Computed values

Within r²SCAN, an O atom (neighbours Ga at 1.96 Å (which has 3 O), In at 2.15 Å (5 O), In at 2.29 Å (6 O), In at 2.33 Å (6 O); 3.37 Å from the defect) at an O vacancy holding one H (charge 0; as H on metal; the missing O was bonded to 2 Ga and 1 Zn; nearest metals Ga at 1.8 Å, Ga at 2.0 Å, Zn at 2.3 Å, In at 3.4 Å and In at 3.9 Å) in amorphous InGaZnO4 of low density (5.24 g/cm³) (remark: not checked against measurements; a learned potential made the glass; it may ionize in a larger cell; this form is never the stable one in HSE06) is found to have an isotropic ¹⁷O hyperfine constant a_iso of -82.0 MHz, a ¹⁷O hyperfine coupling Axx (smallest-magnitude principal value) of -70.0 MHz, an intermediate-magnitude principal value of the ¹⁷O hyperfine tensor of -71.0 MHz and a ¹⁷O hyperfine tensor eigenvalue of greatest magnitude of -106 MHz.